DFT results

Within r²SCAN, brookite (TiO2) (-0.75% biaxial strain in the (001) plane) is found to have a longest distance from Ti to its first shell of neighbours of 2.053 Å and a strain normal to the (001) plane of 0.750 %. MgLa2TaO6 (R-3) (-3% biaxial strain in the (11-20) plane) was studied in PET-MAD-S 1.6 (machine-learned potential), where its volume equals 12.1 Å³ per atom.